Calculations on a surface Hf atom (bonded to 7 O; 2.6 Å below the adsorbate-free surface's top heavy atom) beside intact adsorbed HfCp(NMe2)3 on amorphous HfO₂ with a surface OH density of 6.7 nm⁻² (surface concentration Γ = 0.84 nm⁻²) with r²SCAN ΔSCF on r²SCAN+rVV10 geometries (remark: its lab check passed, but had no case like this; one small patch, and a learned potential made the glass; at best metastable, as a reacted form is lower; a bond of the surface opens; less sure for a transition metal in a compound) yield a Hf 4f7/2 core-level shift with respect to the substrate line of 0.55 eV, a Hf 4f7/2 XPS shift due to initial-state effects, measured from the substrate's own peak of 0.43 eV and a final-state (screening) contribution to the Hf 4f7/2 binding energy shift from the substrate line of 0.12 eV.